Relaxed structures from a DFT study of interstitial O near the interface of amorphous HfO2 on amorphous InGaZn4O7

They can include metastable forms and reference structures, such as a clean host or a free molecule. Learned potentials proposed many of the starting structures, and made any amorphous part.

A periodic cell (Ga11Hf40In11O158Zn44), relaxed in r2SCAN:
264
Lattice="11 0 0 0 11 0 0 0 26.5684" pbc="T T T"
O 4.34 8.576 0.228
O 10.953 7.106 0.548
O 2.934 6.457 0.685
O 9.704 9.463 0.85
In 1.414 2.492 0.86
O 6.73 8.883 0.968
Zn 0.125 10.784 1.007
Zn 7.354 7.052 1.118
O 6.169 5.512 1.315
Zn 5.901 1.73 1.459
O 1.251 4.457 1.493
Zn 2.803 8.334 1.512
O 1.817 9.942 1.503
In 7.969 10.431 1.605
O 5.122 10.937 1.554
Zn 4.423 5.993 1.982
O 10.859 1.518 2.054
Zn 3.28 0.031 2.182
Zn 10.175 7.901 2.178
O 7.771 1.366 2.334
O 2.603 1.841 2.481
O 5.349 3.22 2.52
Zn 5.502 9.09 2.541
Ga 9.278 2.313 2.726
O 8.87 4.079 2.679
Zn 6.899 4.311 2.694
O 8.438 7.221 2.781
O 4.198 7.76 2.914
Zn 1.465 5.149 3.236
O 3.446 5.38 3.623
O 7.023 9.907 3.599
Zn 0.967 1.817 3.731
In 3.721 3.183 3.735
O 0.11 6.488 3.657
O 10.237 9.155 3.91
O 3.971 10.566 4.031
In 9.035 5.671 4.115
Zn 5.78 0.213 4.377
O 9.932 1.86 4.502
O 1.707 3.499 4.458
Zn 8.204 8.655 4.456
O 7.067 4.865 4.609
Ga 3.591 7.005 4.637
O 2.17 8.336 4.588
Zn 10.119 10.927 4.715
Ga 0.383 7.941 4.772
O 5.036 2.048 5.018
O 1.252 0.276 5.103
Ga 2.72 10.011 5.184
Zn 6.369 3.347 5.483
O 8.267 7.169 5.671
O 5.034 7.36 5.731
Zn 1.041 4.675 5.922
O 10.041 4.944 5.863
Zn 9.558 3.047 6.087
Zn 6.519 6.128 6.09
O 8.89 10.38 6.115
O 2.381 6.084 6.258
O 6.002 10.835 6.383
Ga 1.175 1.342 6.644
O 0.082 7.926 6.581
O 7.763 2.411 6.733
Zn 5.361 8.973 6.742
Zn 4.671 1.296 6.759
Ga 7.683 0.493 6.937
O 0.452 2.986 6.932
O 5.348 4.493 6.876
O 3.285 9.474 6.897
In 9.461 6.564 7.328
O 2.85 1.123 7.393
Zn 10.196 9.561 7.379
Zn 3.713 5.299 7.48
Zn 1.99 7.669 7.548
O 0.096 0.297 7.717
O 7.627 5.52 7.974
O 6.349 8.343 8.348
In 6.583 3.65 8.416
O 5.229 2.015 8.495
Ga 2.661 10.46 8.471
Zn 0.642 3.886 8.719
O 10.692 5.574 8.734
O 7.7 0.271 8.752
O 3.49 6.904 8.838
O 9.4 8.386 8.761
O 1.454 9.09 8.844
O 2.606 4.151 8.877
Zn 3.319 2.362 9.202
Ga 0.237 0.933 9.449
Zn 4.635 8.362 9.45
Zn 5.748 0.545 9.62
In 6.737 6.464 9.604
O 4.196 10.256 9.594
O 2.043 0.785 9.83
O 10.674 2.606 9.817
In 7.709 9.347 9.805
O 5.343 4.9 10.019
In 10.947 8.947 10.322
Zn 8.269 1.361 10.428
O 7.37 3.127 10.403
In 3.288 5.519 10.441
O 10.103 10.886 10.392
Ga 10.282 5.925 10.467
O 8.43 6.132 10.879
O 6.052 8.002 10.857
O 4.074 2.109 11.035
O 0.541 7.114 11.086
O 6.904 10.993 11.097
Zn 5.575 3.366 11.358
O 8.938 8.875 11.508
In 3.329 10.996 11.528
Zn 8.411 4.28 11.637
O 10.413 4.564 11.727
Zn 10.766 2.642 11.776
O 1.585 9.806 11.923
O 2.281 4.608 12.065
O 3.713 6.9 12.091
Zn 2.071 7.969 12.182
O 9.079 1.612 12.293
Zn 9.413 10.639 12.251
Zn 2.74 2.683 12.388
Zn 8.3 7.394 12.555
Ga 5.169 7.958 12.575
O 4.711 9.748 12.582
Zn 6.377 10.79 12.946
O 1.018 1.838 12.968
Zn 0.561 5.474 13.067
O 5.143 4.027 13.152
O 6.545 7.036 13.423
O 3.71 0.949 13.455
O 8.177 4.121 13.56
Zn 3.487 5.143 13.592
Zn 1.051 10.881 13.691
O 6.54 1.627 13.778
O 1.394 7.138 13.788
Ga 8.27 2.291 13.864
O 9.556 6.682 13.885
O 10.214 9.986 13.878
Zn 6.477 5.094 13.987
Zn 10.754 8.141 14.337
O 7.165 9.598 14.283
O 2.951 3.224 14.382
O 10.934 4.291 14.634
Zn 4.082 10.277 14.605
Hf 4.803 2.247 14.669
O 4.52 8.228 14.726
O 2.187 9.739 14.884
Hf 1.138 2.713 14.982
O 9.319 1.54 15.175
Hf 9.287 5.28 15.35
O 3.118 5.775 15.411
Hf 2.585 7.733 15.436
Hf 8.744 10.339 15.368
Hf 6.502 7.858 15.538
O 0.988 0.875 15.594
O 7.268 5.911 15.614
O 4.768 0.706 16.019
O 5.11 3.787 16.009
O 8.47 8.366 16.123
O 8.204 3.773 16.221
O 0.651 7.968 16.172
O 7.539 0.474 16.539
O 10.252 10.026 16.623
O 1.846 3.331 16.804
Hf 1.317 10.304 16.869
O 5.371 6.585 17.017
O 5.872 9.117 17.016
Hf 3.398 4.649 17.089
O 9.832 6.056 17.129
Hf 8.738 2.08 17.214
O 2.907 8.803 17.201
Hf 6.602 4.716 17.366
Hf 10.097 8.067 17.47
Hf 5.854 0.083 17.667
O 10.265 3.535 18.023
O 1.945 0.729 18.081
Hf 4.462 7.933 18.21
O 10.156 1.059 18.305
O 7.233 2.852 18.308
O 2.97 6.235 18.281
Hf 0.91 2.335 18.522
O 4.881 4.262 18.477
O 7.682 5.791 18.716
O 0.314 9.442 18.664
O 8.753 8.687 18.932
O 7.507 0.288 19.01
O 4.748 9.888 18.983
O 5.098 1.496 19.215
O 2.314 3.811 19.233
Hf 9.558 5.111 19.161
O 0.327 6.907 19.343
Hf 9.385 10.622 19.566
O 5.664 7.437 19.838
Hf 4.19 3.241 20.077
Hf 1.869 5.696 20.073
Hf 7.214 1.986 20.311
O 8.668 3.625 20.317
Hf 7.671 7.731 20.327
Hf 1.068 8.771 20.373
O 0.623 2.017 20.529
O 2.807 7.615 20.545
O 2.399 10.319 20.531
Hf 4.361 10.982 20.562
O 10.953 4.698 20.715
O 8.99 1.107 20.864
O 8.995 6.418 20.894
O 5.905 3.425 21.089
O 3.621 5.06 21.138
O 10.887 10.359 21.082
O 3.327 1.677 21.178
O 8.356 9.536 21.321
O 6.173 0.521 21.442
Hf 9.978 2.745 21.588
Hf 4.696 7.426 21.66
Hf 1.582 0.705 21.807
O 4.699 9.472 21.925
O 10.929 8.021 22.086
O 6.703 8.005 22.183
O 1.44 6.007 22.274
Hf 10.269 5.911 22.405
O 7.925 2.596 22.603
O 5.7 5.887 22.659
Hf 6.582 10.082 22.775
Hf 6.617 4.087 22.929
Hf 9.829 9.929 22.868
O 10.889 1.22 22.958
O 1.905 3.416 23.032
O 1.704 9.744 22.996
Hf 3.155 4.842 23.138
O 10.375 3.971 23.192
O 3.541 7.227 23.342
O 8.299 5.548 23.366
Hf 1.51 7.742 23.476
O 4.707 3.498 23.649
O 8.261 10.971 23.621
O 2.373 1.056 23.767
O 8.756 8.363 23.846
Hf 7.085 7.078 24.109
O 5.738 0.582 24.216
Hf 0.724 2.556 24.424
O 10.944 6.727 24.469
O 5.939 8.836 24.528
O 10.812 9.646 24.708
Hf 4.099 1.9 24.839
Hf 7.633 1.507 24.863
O 9.609 2.094 24.936
O 7.283 3.651 24.915
Zn 9.198 4.23 24.855
O 2.472 5.681 24.892
Hf 1.843 10.459 24.979
O 5.576 6.102 25.267
O 2.18 8.442 25.275
Hf 3.898 7.168 25.496
Hf 9.833 8.097 25.643
O 3.657 0.032 25.747
O 2.507 2.893 25.682
O 0.034 4.071 25.725
O 8.196 6.943 25.905
O 0.817 0.906 26.022
Hf 5.485 10.106 26.113
Zn 5.998 4.391 26.25
O 7.204 0.182 26.339
O 9.057 2 26.311
O 5.382 2.488 26.27
Hf 1.104 5.633 26.43

A periodic cell (Ga11Hf40In11O158Zn44), relaxed in r2SCAN:
264
Lattice="11 0 0 0 11 0 0 0 26.5684" pbc="T T T"
O 1.278 0.34 0.134
O 4.363 8.625 0.214
O 10.954 7.085 0.517
O 2.958 6.48 0.727
O 6.806 8.963 0.882
O 9.752 9.447 0.87
In 1.509 2.411 0.978
Zn 7.338 7.086 1.089
O 6.204 5.509 1.306
Zn 5.876 1.787 1.397
O 1.303 4.407 1.514
In 8.031 10.524 1.521
O 5.156 10.966 1.525
Zn 2.931 8.303 1.606
Zn 0.253 10.447 1.598
Zn 4.473 5.974 1.997
O 10.882 1.494 2.115
Zn 10.155 7.804 2.153
O 1.922 9.764 2.18
Zn 3.394 0.012 2.332
O 7.819 1.431 2.302
Zn 5.611 9.119 2.506
O 2.673 1.806 2.605
O 5.413 3.227 2.576
O 8.936 4.09 2.707
Zn 6.959 4.328 2.69
Ga 9.32 2.321 2.818
O 8.42 7.209 2.779
O 4.38 7.739 2.956
Zn 1.501 5.153 3.251
O 3.48 5.394 3.637
O 0.137 6.506 3.628
O 7.122 9.955 3.551
Zn 1.002 1.837 3.809
In 3.785 3.204 3.795
O 10.3 9.186 3.872
In 9.063 5.682 4.141
O 4.118 10.524 4.132
Zn 5.903 0.228 4.408
Zn 8.248 8.668 4.429
O 1.749 3.525 4.482
O 9.974 1.861 4.571
O 7.107 4.869 4.625
Ga 3.691 7.005 4.651
Ga 0.448 7.964 4.734
O 2.258 8.289 4.661
Zn 10.169 10.921 4.764
O 5.097 2.042 5.048
O 1.308 0.263 5.135
Ga 2.78 9.993 5.191
Zn 6.423 3.348 5.498
O 8.313 7.19 5.658
O 5.085 7.343 5.798
O 10.083 4.955 5.877
Zn 1.081 4.684 5.96
Zn 9.601 3.065 6.15
Zn 6.574 6.122 6.122
O 8.93 10.366 6.132
O 2.417 6.066 6.3
O 6.072 10.835 6.408
O 0.116 7.935 6.544
Ga 1.217 1.341 6.672
Zn 4.717 1.273 6.774
O 7.811 2.416 6.763
Zn 5.402 8.985 6.759
O 5.375 4.473 6.885
O 3.337 9.481 6.922
Ga 7.745 0.496 6.966
O 0.497 2.99 6.952
In 9.499 6.586 7.326
O 2.892 1.128 7.415
Zn 10.263 9.554 7.389
Zn 3.754 5.295 7.502
Zn 2.03 7.669 7.532
O 0.103 0.317 7.722
O 7.646 5.537 7.961
In 6.608 3.649 8.426
O 6.383 8.354 8.368
O 5.264 2.005 8.509
Ga 2.688 10.456 8.481
Zn 0.67 3.89 8.742
O 10.703 5.568 8.733
O 7.744 0.276 8.776
O 9.437 8.383 8.759
O 1.455 9.097 8.815
O 2.63 4.147 8.893
O 3.518 6.911 8.854
Zn 3.348 2.359 9.199
Ga 0.248 0.935 9.46
Zn 4.657 8.368 9.465
Zn 5.764 0.544 9.646
In 6.745 6.47 9.6
O 4.212 10.256 9.611
O 2.053 0.779 9.835
O 10.678 2.608 9.816
In 7.74 9.347 9.806
O 5.358 4.901 10.019
In 10.976 8.95 10.33
Zn 8.28 1.367 10.435
O 7.379 3.131 10.41
In 3.299 5.522 10.447
O 10.123 10.882 10.405
Ga 10.287 5.93 10.461
O 8.435 6.137 10.87
O 6.06 7.995 10.871
O 4.086 2.106 11.036
O 0.558 7.107 11.074
O 6.922 10.985 11.108
Zn 5.581 3.366 11.358
O 8.953 8.867 11.505
In 3.323 10.995 11.53
Zn 8.412 4.291 11.637
O 10.409 4.567 11.721
Zn 10.754 2.646 11.774
O 1.582 9.79 11.912
O 2.273 4.605 12.056
O 3.713 6.889 12.105
Zn 2.074 7.957 12.186
Zn 9.4 10.637 12.25
O 9.076 1.612 12.298
Zn 2.735 2.683 12.372
Zn 8.287 7.396 12.548
Ga 5.164 7.958 12.581
O 4.703 9.747 12.58
O 1.014 1.825 12.944
Zn 6.365 10.79 12.948
O 5.128 4.025 13.149
Zn 0.552 5.469 13.064
O 6.539 7.032 13.423
O 3.691 0.945 13.45
O 8.158 4.119 13.553
Zn 3.473 5.143 13.586
Zn 1.034 10.869 13.676
O 6.521 1.63 13.769
O 1.374 7.132 13.781
Ga 8.252 2.288 13.864
O 9.538 6.671 13.875
O 10.197 9.98 13.877
Zn 6.458 5.094 13.977
Zn 10.73 8.131 14.334
O 7.149 9.591 14.274
O 2.931 3.22 14.369
O 10.909 4.276 14.615
Zn 4.06 10.271 14.598
Hf 4.782 2.25 14.659
O 4.501 8.222 14.715
O 2.165 9.728 14.868
Hf 1.114 2.698 14.953
O 9.302 1.537 15.175
Hf 9.259 5.263 15.331
O 3.093 5.769 15.401
Hf 2.564 7.726 15.428
Hf 8.726 10.33 15.365
Hf 6.489 7.855 15.531
O 0.962 0.863 15.571
O 7.243 5.904 15.608
O 4.736 0.704 16.005
O 5.08 3.785 16.008
O 8.451 8.355 16.11
O 8.165 3.761 16.204
O 0.629 7.954 16.16
O 7.503 0.475 16.513
O 10.226 10.011 16.624
O 1.804 3.329 16.776
Hf 1.289 10.296 16.854
O 5.345 6.589 17.003
O 5.848 9.117 17.004
Hf 3.357 4.647 17.082
O 9.792 6.035 17.109
Hf 8.694 2.076 17.209
O 2.883 8.811 17.184
Hf 6.569 4.725 17.354
Hf 10.086 8.04 17.473
Hf 5.819 0.083 17.646
O 10.213 3.529 18.029
O 1.916 0.731 18.05
Hf 4.432 7.936 18.191
O 10.129 1.05 18.277
O 7.204 2.88 18.308
O 2.925 6.248 18.255
Hf 0.878 2.336 18.479
O 4.848 4.283 18.467
O 0.303 9.419 18.646
O 7.645 5.828 18.712
O 8.715 8.678 18.907
O 7.476 0.315 18.974
O 4.727 9.889 18.971
O 5.066 1.507 19.19
O 2.276 3.83 19.186
Hf 9.525 5.121 19.151
O 0.242 6.873 19.28
Hf 9.335 10.62 19.531
O 5.592 7.413 19.829
Hf 1.81 5.703 20.041
Hf 4.144 3.262 20.062
Hf 7.165 2 20.295
O 8.61 3.643 20.341
Hf 7.61 7.697 20.277
Hf 1.052 8.802 20.37
O 0.595 2.039 20.486
O 2.748 7.608 20.528
O 2.358 10.356 20.466
Hf 4.318 10.999 20.532
O 10.916 4.698 20.694
O 8.942 1.121 20.831
O 8.925 6.403 20.904
O 10.835 10.371 21.037
O 3.28 1.703 21.128
O 5.853 3.435 21.083
O 3.55 5.058 21.128
O 8.29 9.516 21.268
O 6.129 0.52 21.411
Hf 9.966 2.745 21.536
Hf 4.628 7.414 21.658
Hf 1.542 0.73 21.776
O 4.646 9.468 21.894
O 10.866 8.01 22.021
O 6.647 7.987 22.154
O 1.368 6.01 22.269
Hf 10.198 5.904 22.41
O 7.807 2.547 22.63
O 5.636 5.888 22.665
Hf 6.526 10.055 22.72
Hf 9.785 9.849 22.785
O 10.839 1.226 22.91
Hf 6.504 4.083 22.944
O 1.703 9.699 22.857
O 1.791 3.408 23.049
O 10.272 3.978 23.147
Hf 3.034 4.834 23.129
O 3.467 7.21 23.341
O 8.205 5.497 23.399
Hf 1.43 7.758 23.454
O 4.59 3.502 23.627
O 8.239 10.902 23.553
O 2.402 1.01 23.664
O 8.727 8.3 23.8
Hf 7.036 7.075 24.094
O 5.697 0.631 24.19
Hf 0.497 2.617 24.433
O 10.892 6.697 24.425
O 5.96 8.888 24.505
O 10.856 9.472 24.544
Hf 7.71 1.544 24.622
Hf 4.024 1.877 24.803
Hf 1.829 10.453 24.847
O 7.095 3.598 24.939
Zn 9.064 4.228 24.868
O 9.464 2.22 25.021
O 2.471 5.625 24.951
O 2.165 8.457 25.245
O 5.538 6.148 25.28
Hf 3.847 7.196 25.513
O 0.339 0.782 25.635
Hf 9.826 8.056 25.607
O 3.67 10.974 25.647
O 2.247 2.724 25.664
O 10.911 4.177 25.722
O 8.178 6.93 25.885
Hf 5.523 10.18 26.071
Zn 5.843 4.4 26.25
O 7.239 0.421 26.302
O 5.019 2.607 26.37
Hf 1.096 5.583 26.463

A periodic cell (Ga11Hf40In11O158Zn44), relaxed in r2SCAN:
264
Lattice="11 0 0 0 11 0 0 0 26.5684" pbc="T T T"
O 4.403 8.603 0.219
O 10.92 7.11 0.545
O 2.969 6.473 0.68
In 1.435 2.518 0.874
O 6.786 8.977 0.972
O 9.767 9.455 0.993
Zn 7.35 7.115 1.125
Zn 0.19 10.756 1.064
O 6.185 5.554 1.299
Zn 5.911 1.832 1.481
O 1.268 4.489 1.485
Zn 2.879 8.344 1.51
O 1.906 9.96 1.496
O 5.216 0.004 1.576
In 8.037 10.517 1.581
O 10.858 1.563 2.031
Zn 4.437 6.004 1.989
Zn 3.35 0.071 2.168
Zn 10.182 7.896 2.215
O 7.815 1.459 2.259
O 2.628 1.864 2.487
O 5.417 3.271 2.641
Zn 5.57 9.133 2.582
O 8.909 4.134 2.693
Zn 6.938 4.404 2.706
Ga 9.303 2.369 2.778
O 8.421 7.244 2.799
O 4.273 7.784 2.921
Zn 1.47 5.181 3.225
O 3.449 5.416 3.625
O 7.084 9.984 3.603
Zn 0.987 1.837 3.727
O 0.12 6.521 3.664
In 3.728 3.219 3.76
O 10.264 9.176 3.962
O 4.012 10.567 4.017
In 9.049 5.718 4.145
Zn 5.803 0.25 4.393
O 9.955 1.879 4.518
O 1.71 3.528 4.451
Zn 8.234 8.712 4.485
O 7.098 4.894 4.641
Ga 3.625 7.033 4.637
O 2.202 8.355 4.579
Zn 10.147 10.947 4.741
Ga 0.417 7.961 4.794
O 5.026 2.058 5.045
O 1.286 0.307 5.097
Ga 2.751 10.033 5.173
Zn 6.361 3.37 5.47
O 8.286 7.21 5.688
O 5.054 7.38 5.746
Zn 1.054 4.698 5.928
O 10.057 4.969 5.877
Zn 9.566 3.075 6.111
Zn 6.538 6.151 6.117
O 8.903 10.4 6.127
O 2.393 6.101 6.265
O 6.018 10.85 6.393
Ga 1.194 1.362 6.647
O 0.109 7.936 6.6
O 7.772 2.43 6.732
Zn 4.684 1.303 6.782
Zn 5.371 8.993 6.758
Ga 7.695 0.514 6.948
O 0.465 3.004 6.931
O 5.349 4.503 6.878
O 3.303 9.506 6.891
In 9.471 6.587 7.343
O 2.86 1.146 7.409
Zn 10.213 9.572 7.385
Zn 3.72 5.312 7.489
Zn 2 7.673 7.565
O 0.111 0.311 7.709
O 7.625 5.542 7.973
In 6.588 3.664 8.416
O 6.355 8.357 8.359
O 5.24 2.028 8.508
Ga 2.669 10.475 8.472
Zn 0.648 3.893 8.726
O 10.693 5.576 8.736
O 7.709 0.287 8.759
O 3.497 6.915 8.846
O 9.409 8.398 8.761
O 1.465 9.106 8.844
O 2.609 4.163 8.883
Zn 3.324 2.376 9.208
Ga 0.24 0.939 9.447
Zn 4.638 8.374 9.464
Zn 5.749 0.562 9.638
In 6.735 6.475 9.613
O 4.201 10.268 9.596
O 2.044 0.795 9.836
O 10.671 2.61 9.814
In 7.715 9.359 9.806
O 5.344 4.909 10.023
In 10.958 8.956 10.326
Zn 8.274 1.374 10.426
O 7.37 3.138 10.403
O 10.106 10.89 10.386
In 3.288 5.526 10.452
Ga 10.287 5.928 10.469
O 8.434 6.134 10.874
O 6.052 8.011 10.866
O 4.08 2.115 11.035
O 6.911 0 11.101
O 0.551 7.116 11.071
Zn 5.575 3.374 11.362
In 3.322 0.001 11.528
O 8.945 8.876 11.503
Zn 8.416 4.281 11.635
O 10.415 4.56 11.721
Zn 10.77 2.639 11.776
O 1.58 9.803 11.916
O 2.281 4.608 12.073
O 3.711 6.905 12.089
Zn 2.069 7.966 12.178
Zn 9.405 10.644 12.244
O 9.08 1.616 12.29
Zn 2.742 2.683 12.392
Zn 8.304 7.393 12.545
Ga 5.162 7.963 12.586
O 4.703 9.755 12.58
Zn 6.365 10.804 12.943
O 1.019 1.832 12.968
Zn 0.545 5.467 13.073
O 5.133 4.03 13.16
O 3.707 0.958 13.449
O 6.552 7.032 13.41
O 8.175 4.116 13.557
Zn 3.469 5.135 13.616
Zn 1.046 10.877 13.683
O 6.536 1.638 13.776
O 1.384 7.13 13.778
Ga 8.27 2.287 13.865
O 9.569 6.651 13.851
O 10.212 9.985 13.866
Zn 6.474 5.092 13.976
Zn 10.73 8.132 14.329
O 7.152 9.607 14.268
O 2.945 3.222 14.388
O 10.93 4.271 14.632
Zn 4.076 10.275 14.596
Hf 4.8 2.254 14.673
O 4.513 8.206 14.7
O 2.184 9.737 14.874
Hf 1.136 2.701 14.99
O 9.325 1.537 15.171
Hf 9.276 5.262 15.333
Hf 8.741 10.338 15.35
O 3.097 5.765 15.441
Hf 2.57 7.724 15.414
Hf 6.513 7.846 15.509
O 0.98 0.858 15.593
O 7.263 5.891 15.604
O 4.767 0.693 15.997
O 5.101 3.772 16.039
O 8.492 8.33 16.029
O 8.2 3.759 16.227
O 0.637 7.972 16.152
O 7.543 0.475 16.532
O 10.226 10.012 16.619
O 1.843 3.31 16.813
Hf 1.285 10.281 16.855
O 5.382 6.569 16.997
O 5.881 9.11 16.973
Hf 3.387 4.646 17.131
O 9.81 6.022 17.111
Hf 8.744 2.072 17.223
O 2.882 8.777 17.185
Hf 6.607 4.712 17.376
Hf 10.068 8.026 17.448
Hf 5.853 0.077 17.64
O 1.939 0.685 18.078
O 10.26 3.523 18.063
Hf 4.468 7.926 18.159
O 10.169 1.043 18.288
O 7.248 2.848 18.333
O 2.976 6.242 18.32
Hf 0.911 2.3 18.527
O 4.895 4.284 18.505
O 7.684 5.803 18.748
O 0.23 9.405 18.681
O 8.637 8.637 18.788
O 4.716 9.879 18.913
O 7.494 0.267 19.008
O 5.054 1.502 19.152
O 2.321 3.814 19.223
Hf 9.572 5.1 19.197
O 0.267 6.839 19.305
Hf 9.375 10.563 19.54
O 5.621 7.433 19.809
Hf 4.191 3.239 20.09
Hf 1.818 5.671 20.096
Hf 7.217 1.954 20.32
Hf 7.66 7.678 20.262
O 8.65 3.618 20.373
Hf 1.047 8.774 20.385
O 0.637 1.992 20.526
O 2.342 10.325 20.515
Hf 4.276 10.993 20.46
O 2.724 7.566 20.637
O 10.954 4.67 20.727
O 8.997 1.088 20.837
O 8.962 6.392 20.973
O 5.897 3.383 21.123
O 8.553 9.355 21.13
O 10.909 10.361 21.129
O 3.293 1.681 21.155
O 3.598 5.037 21.192
O 6.056 0.516 21.395
Hf 10.025 2.749 21.566
Hf 4.668 7.363 21.619
O 4.534 9.445 21.835
Hf 1.564 0.689 21.872
O 0.025 7.991 22.068
O 6.649 8.143 22.164
O 1.399 5.928 22.329
O 5.867 5.91 22.539
Hf 10.198 5.957 22.536
O 7.866 2.513 22.65
Hf 9.679 9.8 22.768
Hf 6.187 10.143 22.852
O 10.849 1.201 22.962
O 1.762 3.277 23.003
Hf 6.562 4.049 22.978
Hf 2.963 4.722 23.146
O 1.836 9.708 23.056
O 10.311 3.968 23.193
O 8.026 10.852 23.303
O 3.619 7.203 23.359
O 8.248 5.422 23.526
Hf 1.606 7.718 23.456
O 8.924 8.044 23.633
O 4.634 3.523 23.66
O 2.412 1.019 23.813
Hf 7.074 7.082 23.99
O 5.635 0.595 24.265
Hf 0.559 2.476 24.492
O 0.007 6.73 24.508
Hf 7.818 1.444 24.598
O 5.914 8.839 24.579
O 10.977 9.598 24.594
Hf 4.06 1.97 24.916
Zn 9.137 4.11 24.892
O 2.495 5.678 24.893
O 7.161 3.46 24.963
O 9.661 10.116 25.015
Hf 1.996 10.457 25.048
O 9.556 2.094 25.095
O 5.613 6.066 25.189
O 2.213 8.409 25.294
Hf 3.956 7.165 25.498
O 2.385 2.919 25.642
Hf 9.797 8.068 25.645
O 10.985 4.106 25.75
O 3.709 0.093 25.878
O 8.132 7.064 25.884
O 0.834 0.832 26.043
Zn 5.945 4.402 26.246
Hf 5.564 10.171 26.17
O 7.329 0.317 26.253
Hf 1.095 5.655 26.403
O 5.101 2.64 26.452
